First-principles data

Fe2IrGa (Fm-3m) was studied in SevenNet-l3i5 (machine-learned potential) (remark: without LO-TO splitting), where its highest phonon wavenumber at q = 0 (without LO–TO splitting) equals 185 1/cm. Within DFT (LDA), HfW2VSi4 (Pm) (remark: doubtful: it includes the strain energy of another functional's geometry) is found to have a formation energy per atom of -0.31 eV atom⁻¹. Within DFT-PBE, Al4NPAs2 (Cm) is found to have a bulk modulus B of 85 GPa. W4S3Se5 (P3m1) (-1% biaxial strain in the (0001) plane) was studied in PET-MAD-S 1.6+D3(BJ) (machine-learned potential), where its strain-induced change in total energy equals 3.372 meV per atom and its mean in-plane stress (negative in compression) equals -2.720 GPa. B20 CoGe was studied in DFT-PBE, where its formation energy per atom equals -0.21 eV atom⁻¹. A two-dimensional crystal of TiReS4 was studied in DFT-PBEsol, where its average DOS within approximately ±0.2 eV of the Fermi level equals 0.325 states/eV per atom. Within PET-OMAD-S+D3(BJ) (machine-learned potential), NiAs-type MgSe is found to have an E − E_rocksalt of 8.33 meV per atom. Hf2ZrTiO8 (Pmm2) was studied in DFT-PBEsol, where its theoretical electronic band gap equals 2.28 eV.